## TaNi7As2 (space group I4/mmm), (100)-oriented surface, 3.7 Å film
DFT (r2SCAN) results
theoretical band gap E_g: 0.00 eV

## TaPd8 (space group I4/mmm)
DFT (r2SCAN) results
volume per atom: 15.0 Å^3/atom

## W2S3Te (space group C2/m)
rev-vdW-DF2 results
theoretical band gap E_g: 0.66 eV

## La4Ni3Sb8 (space group P-4m2)
WC results
remark: doubtful: it includes the strain energy of another functional's geometry
heat of formation: -0.75 eV per atom